{"compound": "Sr2TiSnO6", "space_group": "I4/m", "method": "SCAN", "calculated smallest direct gap [eV]": 3.706}